First-principles data

Cr4Na3KTe8 in R-3m, no. 166 by r2SCAN+rVV10 → B_0 43 GPa
SnZr2O5 in P21/m, no. 11 by r2SCAN+rVV10 → average volume per atom 14.5 A^3/atom
V2NbO6 in Pc, no. 7 by r2SCAN+U → average volume per atom 10.7 A^3/atom
La12Ti12As25 in P3, no spin by r2SCAN+rVV10 → average volume per atom 23.6 A^3/atom
NdPd3H4 in Imm2 by r2SCAN+rVV10 → theoretical density 8.91 g cm⁻³, energy above the convex hull of competing phases -17 meV/atom, electronic density of states at the Fermi level N(E_F) 0.22 per eV per atom
ZnV4Si3 in R3, no. 146 by r²SCAN → net spin moment 0.00 μ_B/atom
Fe4GeO8 in R3m, no. 160 by r²SCAN → computed band-gap energy 0.29 eV
BiSc2F3 in I4mm by r2SCAN+rVV10 → formation energy -3.10 eV/atom
CdIn2PbAs4 in I-42m by r2SCAN+rVV10 → theoretical density 6.11 g cm⁻³, energy above the convex hull of competing phases 56 meV/atom, cohesive energy 2.94 eV/atom, electronic density of states at the Fermi level N(E_F) 0.00 per eV per atom
Sn2LiAs2 in R-3m, no. 166 by rev-vdW-DF2 → theoretical density 5.54 g cm⁻³, energy above the convex hull of competing phases 0 meV/atom, electronic density of states at the Fermi level N(E_F) 0.32 per eV per atom
FePO4 in C2221, no. 20, lithium interstitial by r2SCAN+U → interstitial lithium binding energy 2.92 eV, voltage for inserting one lithium atom 2.92 V, ΔV_rel(Li_i) -10.5 Å^3, change in the cell's net magnetic moment due to a single lithium interstitial 1 Bohr magnetons
Tc4Al6La6Sr9O35 in Immm, no. 71 by r²SCAN → B_0 169 GPa
IrPdLa2O6 in P-1, no. 2 by r²SCAN → average volume per atom 13.5 A^3/atom
TiGaSn in I4/mmm by r²SCAN → average volume per atom 19.2 A^3/atom
BaTi3Ga5 in P6/mmm by r²SCAN → theoretical density 5.56 g cm⁻³, energy above the convex hull of competing phases 169 meV/atom, cohesive energy 3.74 eV/atom, electronic density of states at the Fermi level N(E_F) 0.44 per eV per atom
MoAl2Se4 in P1, no. 1 by r2SCAN+rVV10 → formation energy -0.79 eV/atom